Q: What does DFT (PBEsol) give for an Ag substitutional on Mo in MoP2 [#36] (12.5% Ag-doped)?
A: The density of electronic states g(E) within roughly 0.4 eV on either side of the Fermi level is 0.284 states/eV per atom.